{"formula": "clean (0001) surface of ruthenium in comparison with amorphous SiO₂ bearing 4.1 OH per square nanometer", "case": "initial uptake of tricarbonyl(trimethylenemethane)ruthenium after the inhibitor pentanenitrile (100 Pa; a layer with a one-molecule gap in each cell wherever it stays), precursor at 10 Pa", "xc": "transition-state theory on r2SCAN+rVV10 (no better than guessing on published processes)", "remark": "this method missed its lab check on sticking probabilities; first steps on ideal surfaces, not a film's selectivity; one patch of a glass that a learned potential made; the limits are for a further step that takes 1 s or no time; the reference surface relaxed to a lower form; the slab has a lower form; this approach missed its lab check on selectivity; uptake on Ru(0001) may be too high", "lower bound on the orders of magnitude by which uptake is faster on Ru(0001) than on SiO₂ at 250 °C": 7.3, "lower bound on the orders of magnitude by which uptake is faster on Ru(0001) than on SiO₂ at 350 °C": 7.0, "upper limit of log10 of the uptake rate on Ru(0001) over that on SiO₂ at 250 °C": 8.8, "upper limit of log10 of the uptake rate on Ru(0001) over that on SiO₂ at 350 °C": 10.3}